DFT results

Calculations on Al3 N1 O6 Sm2 (P-421m) with HSE (remark: 4f levels left out) yield a theoretical minimum direct energy gap of 5.17 eV. With HSE, we obtain for B2 Ca1 Ge2 O6 (R-3) a theoretical minimum direct energy gap of 4.84 eV, a theoretical fundamental gap including spin–orbit effects of 4.66 eV, a calculated density of 3.12 g/cm^3 and a formation energy ΔE_cp relative to the most competing phases of 42 meV atom⁻¹. With HSE, we obtain for AuTaO4 (C2/c) a theoretical minimum direct energy gap of 2.87 eV. With HSE, we obtain for Ge2 O3 (R-3c) a theoretical minimum direct energy gap of 3.50 eV, a calculated density of 3.72 g/cm^3 and a formation energy ΔE_cp relative to the most competing phases of 74 meV atom⁻¹.